Computed values

| Compound | System | Theory | Remark | Total electron-impact ionization cross section at 70 eV [Å²] | Total electron-impact ionization cross section at 100 eV [Å²] | Total electron-impact ionization cross section at 200 eV [Å²] | Total electron-impact ionization cross section at 500 eV [Å²] | Total electron-impact ionization cross section at 1000 eV [Å²] |
|---|---|---|---|---|---|---|---|---|
| gaseous Ir(OH)3 | name: trihydroxoiridium | binary-encounter-Bethe (BEB) theory on Hartree-Fock orbitals with an ωB97M-V threshold | not checked against measurements; Hartree-Fock's electronic state may differ from DFT's | 10.4 | 10.5 | 8.98 | 5.60 | 3.48 |